DFT results

| Formula | Space group | System | Functional | Result |
|---|---|---|---|---|
| MgTe | R3m | - | PET-OMat-S (machine-learned potential) | direction-averaged lattice contribution to the thermal conductivity at 300 K 10.33 W m⁻¹ K⁻¹; basal-plane (⊥ c) lattice thermal conductivity at T = 300 K 10.35 W m⁻¹ K⁻¹; c-axis lattice thermal conductivity at 300 K 10.28 W m⁻¹ K⁻¹; mean phonon thermal conductivity κph at 300 K, excluding phonon-isotope scattering 10.68 W m⁻¹ K⁻¹ |
| ZrAgCu | I4mm | - | BEEF-vdW | computed VBM–CBM gap 0.00 eV |
| Na2CaHfTe4 | P2/m | -2.4% biaxial strain in the (001) plane, other dimensions held | HSE | lowest optical phonon frequency at Γ (imaginary shown as negative) 49.75 cm^-1 |
| Rb₂LiIrBr₆ | P3̄m1 | - | rev-vdW-DF2 | lowest optical phonon frequency at Γ (imaginary shown as negative) 27.38 cm^-1 |